compound & space group & method & result \\
\hline
Zr$_{4}$NbRu$_{5}$ & P4/mmm & r²SCAN & magnetisation 0.013 T; spin polarisation at Fermi level 18 % \\
Ca2MgAu4Zn3 & P-4m2 & r²SCAN & mean Bader charge (Ca) 1.47 e; mean Bader charge (Mg) 1.53 e; mean Bader charge (Au) -1.25 e; mean Bader charge (Zn) 0.18 e \\
Pd$_{2}$PtCu & Cmmm & r²SCAN & elastic constant (C44) 96.0 GPa; elastic constant (C55) 45.7 GPa; elastic constant (C66) 92.3 GPa \\
BiGeF$_{5}$ & P1 & r2SCAN shifted to the HSE06 gap & refractive index at 589 nm (at 18° from a) 1.74; refractive index at 589 nm (at 31° from c) 1.75; refractive index at 589 nm (at 24° from b) 1.77 \\
CoC$_{6}$O$_{2}$N$_{6}$H$_{8}$ & C2/m & r2SCAN+rVV10 & Curie Weiss temperature -2.7 K \\
MoBr2Cl3 & P-1 & r2SCAN+U+rVV10 & volume 26.7 Å³ per atom \\
Ba2SmCu3O7 & Pmmm & r²SCAN & interband ε2 (0.5 eV) 6.7; interband ε2 (0.75 eV) 4.6; interband ε2 (1 eV) 8.3; interband ε2 (1.25 eV) 8.5; interband ε2 (1.5 eV) 6.0; interband ε2 (2 eV) 3.4 \\
CrPd5Zn2 & Pbam & r²SCAN & nearest neighbours (Cr–Pd) 2.52 Å; nearest neighbours (Pd–Zn) 2.61 Å \\
MoPd$_{3}$ & R-3m & r²SCAN & volume 15.0 Å³ per atom \\
Ti$_{4}$V$_{3}$Ni$_{5}$ & Amm2 & r²SCAN & largest spin moment within a sphere 0.89 μB \\
NiP & Pbca & r²SCAN & states at the Fermi level per eV per atom of its element (Ni 3d) 0.31; states at the Fermi level per eV per atom of its element (P 3p) 0.20 \\
TlNpSe$_{2}$F & P2$_{1}$/m & r2SCAN+rVV10 & electron mass within layers 7.3 m_e; electron density of states mass 16 m_e; effective density of conduction states at 300 K 1.7e+21 per cm³; distance to the next conduction band of its spin 0.00 eV; hole mass 3.8 m_e; hole mass within layers 2.6 m_e \\